PBEsol predicts that MnNiPdO6 (space group No. 149) has a maximum local spin moment of 2.889 μB.